CaMnTiN$_3$ [Pnma, No. 62] | r2SCAN | net magnetization 0.00 μB per atom
Ba$_3$IrO$_6$ [C2/m, No. 12] | r2SCAN | net magnetization 0.00 μB per atom
Cu$_2$GaAl$_3$P$_2$Se$_4$ [C2, No. 5] | r2SCAN+rVV10 | net magnetization 0.00 μB per atom
Zr$_2$As$_2$Te [Immm, No. 71] | r2SCAN+rVV10 | net magnetization 0.00 μB per atom
Cu$_2$MgCdO$_4$ [C2/m, No. 12] | r2SCAN | net magnetization 0.00 μB per atom
SrMnGe$_2$O$_6$ [C2/c, No. 15] | r2SCAN+U | net magnetization 0.00 μB per atom
cubic MgCrRu2 [#225] | r2SCAN (remark: the magnetic order is undecided) | net magnetization 0.01 μB per atom
YScV$_2$Ge$_2$ [I4mm, No. 107] | r2SCAN | net magnetization 0.00 μB per atom
Sc$_2$Si [P4/nmm, No. 129] | r2SCAN | net magnetization 0.00 μB per atom
Fe$_9$C$_2$ [P321, No. 150] | r2SCAN | net magnetization 2.07 μB per atom
Y$_7$Mg$_2$H$_{10}$ [I4/mmm, No. 139] | r2SCAN | net magnetization 0.00 μB per atom
RuRhAl2 [P4/mmm] | r2SCAN | net magnetization 0.00 μB per atom
CaMnO(SeO$_3$) [C2, No. 5] | r2SCAN+U | net magnetization 0.00 μB per atom
ZrTi$_3$Mn$_6$Si$_2$ [P3m1, No. 156] | r2SCAN (remark: the magnetic order is undecided) | net magnetization 0.20 μB per atom
AlMo$_3$N$_5$ [P2/c, No. 13] | r2SCAN | net magnetization 0.00 μB per atom
GaAlO$_3$ [R32, No. 155] | r2SCAN | net magnetization 0.00 μB per atom
Nb$_2$HgZn$_2$Al$_2$Si$_2$ [I4/mmm, No. 139] | r2SCAN | net magnetization 0.00 μB per atom
VRu$_3$Ge$_2$ [P4/nmm, No. 129] | r2SCAN (remark: the magnetic order is undecided) | net magnetization 0.00 μB per atom
GaZr$_2$MoN$_5$ [P2$_1$/c, No. 14] | r2SCAN | net magnetization 0.00 μB per atom
CsCl-type MgAu | r2SCAN | net magnetization 0.00 μB per atom
Cd$_3$SnP$_2$S$_2$ [Pmc2$_1$, No. 26] | r2SCAN+rVV10 | net magnetization 0.00 μB per atom
ZrTi2Ru [F-43m] | r2SCAN | net magnetization 0.69 μB per atom
WOCl2 [C2/m] | r2SCAN+U+rVV10 (remark: the magnetic order is undecided) | net magnetization 0.00 μB per atom
iron(III) titanate (Fe$_2$TiO$_5$) [Cmcm, No. 63] | r2SCAN | net magnetization 0.00 μB per atom